DFT results

At the HSE06 level, triclinic Y4HfZr2O12 in P-1 (remark: doubtful: it includes the strain energy of another functional's geometry) shows a ΔE_mix vs. P-1 Y4Zr3O12 and P-1 Y4Hf3O12 of -0.659 meV per atom.